Q: What does LDA give for the point defect Ga_Ni in FePt2Ni intermetallic [P4/mmm, No. 123] (1 in 8) (remark: not the ground state; doubtful)?
A: The total spin moment ms of the cell is 34.78 μ_B.

Task: estimate the B3LYP result for In substituting for Sn in Ba2SnO4 [Pbam] (1 in 4) (remark: doubtful).
Answer: total spin moment ms of the cell 0.500 μ_B and maximum atom-resolved spin moment 0.132 μ_B

Task: estimate the GGA-PBE result for Zn substituting for Al (site 1 of 3) in HAl5O8 [P63mc] (1 in 10).
Answer: total spin moment ms of the cell 0.969 μ_B and maximum atom-resolved spin moment 0.205 μ_B

Q: What does GGA-PBE give for the neutral point defect Va_N (next to 3 Si) in ordered Ge1.5Si1.5N4 [R3, No. 146] (28-atom cell)?
A: The total spin moment ms of the cell is 0.999 μ_B and the maximum atom-resolved spin moment is 0.095 μ_B.